r2SCAN+rVV10 run on SiH2(NHtBu)2 adsorbed on a free monolayer of MoS2, coverage 0.72 per nm², intact finished: shortest nonbonded distance from adsorbate H to surface S = 2.75 Å
r2SCAN+rVV10 run on H₂O adsorbate on a substrate-free WS₂ monolayer, molecular adsorption, coverage 0.72 nm⁻² finished: shortest nonbonded distance from adsorbate H to surface S = 2.80 Å, largest change in O-H bond length on adsorption = 0.002 Å